Simulation summary

The reaction SiMe3* → SiMe2* + Me* (further dissociation; following SiMe3(NMe2) → SiMe3* + NMe2*; the grafted Si is bonded to one Ir of the surface) on bare Ir(111) (1.02 nm² cell) was studied in RPBE//r2SCAN+rVV10 (remark: not checked against measurements), where its E_rxn equals 0.25 eV and its reaction energy for forming the product at the most favorable site found equals -0.23 eV.

The reaction GeH3(g) + H* → GeH4(g) (abstraction by a radical) at a surface Ge atom on hydrogen-passivated germanium (111) surface (1.25 nm² cell) was studied in r2SCAN+rVV10 (remark: this method missed its lab check on barriers), where its activation barrier from the adsorbed state equals 0.18 eV, its transition-state energy relative to the separated reactants equals 0.02 eV, its ΔE‡_rev (adsorbed products) equals 0.74 eV and its overall kinetic barrier for reaction and desorption (largest cumulative climb between any state and a later one) equals 0.18 eV.

the gas-phase reaction AlH2(MeCp) → AlH(MeCp) + H was studied in ωB97M-V//PBE0-D3(BJ) (remark: not checked against measurements), where its ΔH_298K of reaction equals 341.8 kJ mol⁻¹.

An O atom (bonded to 3 Ga; 3.80 Å from the defect) at an O vacancy (charge 0; the missing O was bonded to 3 Ga; nearest metals Ga at 1.4 Å, Ga at 1.5 Å, Ga at 2.3 Å, Ga at 3.2 Å and Ga at 3.6 Å) in Ga2O3 in the amorphous phase was studied in DFT-r2SCAN (remark: such values missed their lab check; a learned potential made the glass), where its nuclear quadrupole coupling constant C_Q of ¹⁷O equals 5.49 MHz and its η (EFG) equals 0.29.

an isolated pair of neutral Ar and Co atoms (lowest electronic state found, spin-unrestricted) was studied in scalar-relativistic r2SCAN, where its number of unpaired electrons (nα − nβ) at r = 2 Å equals 3, its number of unpaired electrons (nα − nβ) at r = 2.2 Å equals 3, its number of unpaired electrons (nα − nβ) at r = 2.4 Å equals 3, its number of unpaired electrons (nα − nβ) at r = 2.6 Å equals 3 and its number of unpaired electrons (nα − nβ) at r = 2.8 Å equals 3.

Within r2SCAN+rVV10, the band of the scissor of BH2 bonded to two Ge (one mode per cell) at the reacting site after the step BH3(g) + H* → BH2* + H2(g) (at a surface Ge atom next to Ge) on H/Si(001)-(2×1) (2.4 nm² cell) (remark: the product may have lower forms) is found to have a harmonic vibrational wavenumber ν̃ of 1087 cm^-1 and a harmonic wavenumber with deuterium substituted for hydrogen of 819 cm^-1.

Within r2SCAN ΔSCF on r2SCAN+rVV10 geometries, an O atom (in C6H20HfN3O3Sn; bonded to Hf and Sn; accepting an H bond from O) of the adsorbed product of the step Sn-O-H* + Hf(NMe2)4 → Sn-O-Hf(NMe2)3* + HNMe2 (earlier: SnCl4 binds at O-H and loses Cl as HCl, then H2O replaces the grafted group's Cl with OH, releasing HCl (three times)) on α-cristobalite SiO2(101) surface with 4.9 single silanol groups per nm² (coverage 0.61 per nm²) (remark: its lab check passed, but had no case like this; the product may have lower forms) is found to have an O 1s core-level binding energy (CLBE, from the surface's pre-adsorption vacuum level, aligned to one measured peak) of 535.89 eV, an O 1s chemical shift referenced to the substrate's own O 1s line of -2.08 eV, an initial-state part of BE(O 1s) − BE(substrate O 1s) of -0.75 eV and a relaxation contribution to the O 1s chemical shift with respect to the substrate peak of -1.33 eV.

Within ωB97M-V without VV10//ωB97X-D3(BJ), gaseous Ge(OMe)3 (name: trimethoxogermanium) (remark: not checked against measurements) is found to have a mean static electronic polarizability volume α′ of 12.8 Å3.

a random bcc W0.75Ta0.25 alloy was studied in DFT-r2SCAN, where its mean Bader charge of W equals -0.21 e and its mean Bader charge of Ta equals 0.64 e.

Within ωB97X-D3(BJ), the transition state of the gas-phase insertion PtCl2(CO)2 + SiF2 → Pt(SiClF2)Cl(CO)2 (singlet path) is found to have a Pt-Cl distance (breaking bond) of 2.41 angstrom, a breaking-bond Pt-Cl MBO of 0.58, a d(Pt–Si) of the forming bond of 2.66 angstrom, a MBO(Pt···Si) for the bond being formed of 0.33, a d(Si–Cl) of the forming bond of 2.61 angstrom and a MBO(Si···Cl) for the bond being formed of 0.40.

gaseous Rh(CNMe) (name: (methyl isocyanide)rhodium) was studied in ωB97X-D3(BJ), where its Hirshfeld charge q(Rh) equals 0.01 e, its Hirshfeld charge on the methyl isocyanide ligand equals -0.01 e, its Hirshfeld spin population ρ_spin(Rh) equals 1.02 and its Hirshfeld spin population on the methyl isocyanide ligand equals -0.02.

a freestanding (101)-oriented tetragonal HfO2 (P42/nmc) thin film with a thickness of 6 cation layers (indexed on a 3.6 × 3.6 × 5.2 Å cell, 1×2 cell, bare, doped with 1 Si for Hf per 89 Å² cell, dopants in the outermost cation layer) was studied in one-shot HSE06 on r2SCAN+rVV10 orbitals and geometries (remark: the same calculation in r2SCAN+rVV10 missed its lab check; the doped film is only metastable), where its segregation energy, E(Si at this site) − E(Si at slab center) equals -0.466 eV per Si.

Within DFT-r2SCAN, an O atom (of a hydroxyl; neighbours Ga at 1.88 Å (which has 4 O), In at 2.14 Å (5 O); H at 1.002 Å; 1.0 Å from the defect) at interstitial H (charge -1; as a hydroxyl; nearest metals Ga at 2.4 Å, Zn at 2.7 Å, In at 2.7 Å, In at 2.9 Å and Ga at 2.9 Å) in low-density a-InGaZnO4 model with ρ = 4.75 g·cm⁻³ (remark: such values missed their lab check; a learned potential made the glass; it may ionize in a larger cell; metals trap two of the electrons, and in HSE06 such forms are almost never as stable as charge +1) is found to have a nuclear quadrupole coupling constant C_Q of ¹⁷O of 6.56 MHz and a η (EFG) of 0.31.

A Zn atom (bonded to 4 O at 1.90 to 2.23 Å) in amorphous In-Ga-Zn oxide (In:Ga:Zn = 4:2:3) (defect-free, quenched sample 6) was studied in HSE06 on r2SCAN geometries (remark: such values missed their lab check; a learned potential made the glass), where its QCC C_Q for Zn-67 equals 31.5 MHz.

Within r2SCAN+rVV10//rev-vdW-DF2, atomic C adsorbed on Si-terminated TiSi(210) (axes b < c < a) (remark: the same calculation in rev-vdW-DF2 missed its lab check; the surface itself rearranges) is found to have a formation energy relative to CH4(g) and H2(g) of 2.46 eV.

The reaction [C2H5O]* + Ru(dmbd)(CO)3 → [C2H5O]Ru(dmbd)(CO)2* + CO (Ru(dmbd)(CO)3 = tricarbonyl(2,3-dimethylbutadiene)ruthenium) at a full inhibitor layer of ethanol (bound by EtOH → C2H5O* + ½ H2; 6.7 per nm²), less one molecule per cell, on bare TiN(100) slab (1.78 nm² cell) was studied in rev-vdW-DF2//r2SCAN+rVV10 (remark: not checked against measurements; a higher saddle may lie on the way; an unconfirmed saddle), where its transition-state energy relative to the separated reactants equals 2.38 eV.

Within HSE06-D3(BJ)//r2SCAN+rVV10, the reaction SiMe3(NMe2) → SiMe3* + NMe2* (dissociative adsorption) on bare amorphous HfO2 (1.19 nm² cell) (remark: one patch of a glass that a learned potential made) is found to have a calculated thin-slab Eg including surface states prior to reaction of 5.28 eV, a pre-reaction HOMO level of the slab relative to E_vac of -7.80 eV, a lowest unoccupied eigenvalue of the slab prior to the step (E_vac = 0) of -2.52 eV and a calculated electronic gap of the thin slab model with its surface states after reaction and before any product desorbs of 3.62 eV.

the gas-phase reaction Te(OiPr)2 → TeH(OiPr) + Me2CO was studied in transition-state theory on PBE0-D3(BJ) (remark: not checked against measurements), where its base-10 logarithm of the high-pressure limiting rate constant (in s⁻¹) at 200 °C equals -5.2, its base-10 logarithm of the high-pressure limiting rate constant (in s⁻¹) at 300 °C equals -1.9 and its base-10 logarithm of the high-pressure limiting rate constant (in s⁻¹) at 400 °C equals 0.5.

Within TASK on r2SCAN geometries, 4H-SiC (space group P6₃mc) in which N replaces 6.25% of the Si atoms (3.0×10²¹ cm⁻³) (periodic array of neutral dopants, site beside 4 C (quasi-cubic), at the undoped r2SCAN lattice, site symmetry m, no spin-orbit coupling) (remark: not checked against measurements; another form is close in energy, and other methods may prefer it; the valence band edge is ill-defined) is found to have a calculated mean energy of the second-lowest minority-spin impurity band in the gap (above the valence band edge) of 1.85 eV, a calculated bottom of the second-lowest minority-spin impurity band in the gap (above the valence band edge) of 1.46 eV, a calculated top of the second-lowest minority-spin impurity band in the gap (above the valence band edge) of 2.26 eV, a filling of the second-lowest minority-spin impurity band in the gap of 0.0 %, a share on N of the second-lowest minority-spin impurity band in the gap of 41 % and a contribution from atoms neighbouring the N impurity to the second-lowest-lying minority-spin defect band in the gap of 29 %.

Within RPBE//r2SCAN+rVV10, the etch step HF(g) → F (on 1 Ti) + H (on 1 O) (HF splitting its H-F bond, starting over Ti and O) on bare anatase TiO2(101) (1.16 nm² cell) (remark: not checked against measurements) is found to have an intrinsic activation energy (relative to the adsorbed reactant) of 0.20 eV, a transition-state energy relative to the separated reactants of -0.01 eV and a transition-state energy relative to the final state, ETS − EFS of 0.67 eV.

A surface O atom (bonded to 3 Zn, and to Mo of the adsorbate; 0.1 Å above the adsorbate-free surface's top heavy atom; O-Zn 2.00 to 2.10 Å, O-adsorbate Mo 2.10 Å) beside the adsorbed product of the step MoO2Cl2 → MoO2Cl* + Cl* on clean wurtzite ZnO(10-10) (coverage 0.75 per nm²) was studied in HSE06 ΔSCF on r2SCAN+rVV10 geometries (remark: its lab check passed, but had no case like this; the product may have lower forms), where its O 1s core-level binding energy (CLBE, from the surface's pre-adsorption vacuum level, aligned to one measured peak) equals 535.83 eV and its O 1s chemical shift referenced to the substrate's own O 1s line equals 0.46 eV.

Within r2SCAN+rVV10//rev-vdW-DF2, the surface reaction CCHCHO* + O* ⟶ CCHCO* + OH* on the Cu(111) slab (remark: the same calculation in rev-vdW-DF2 missed its lab check) is found to have a barrier height from the separately adsorbed reactants of 1.35 eV.

Within CCSD(T)//ωB97X-D3(BJ), the gas-phase dissociative electron attachment e⁻ + CFCl2I → CFClI⁻ + Cl (remark: not checked against measurements) is found to have an Eth (thermochemical, 0 K) of 0.80 eV.

Within rev-vdW-DF2, Cu_1 on clean GaAs(110) (remark: the same calculation in r2SCAN+rVV10 missed its lab check on metal adatoms; the adatom is metastable, as it's lower once it enters or rearranges the surface) is found to have an adatom adsorption energy E_ads (gas-phase atom as zero, negative if bound) of -2.101 eV.